Calculated properties

Compound, Case, Functional, Length of the new O-H bond in the product [Å]
α-cristobalite SiO2(101) with 4.9 single silanols per nm², "etch step (*O)SiF3 + HCl(g) + NH3(g) → *OH + NH3(g) + SiClF3(g) (HCl breaking the last Si-O back bond, with NH3 as the proton's relay; once the site has reacted with 2 HF), 1.63 nm² cell", r²SCAN+rVV10, 0.96